Computed values

| crystal | case | theory | remark | transition level above valence band of In0.5Ga0.5As (-1/-2) [eV] | transition level below conduction band of In0.5Ga0.5As (-1/-2) [eV] | transition level above valence band of amorphous Al2O3 (-1/-2) [eV] | transition level below conduction band of amorphous Al2O3 (-1/-2) [eV] |
|---|---|---|---|---|---|---|---|
| Ga-on-As substitution close to the Al2O3/In0.5Ga0.5As(001) interface, In0.5Ga0.5As cation-terminated | 2.6 Å into the In0.5Ga0.5As from interface 1, the upper cation-terminated (001) face of In0.5Ga0.5As against Al2O3, site bonded to 2 Ga + 2 In | HSE06 | one site in one model; one charge is only metastable; includes a wider rearrangement of the stack; this method missed its lab check | 0.95 | -0.43 | 3.33 | 2.11 |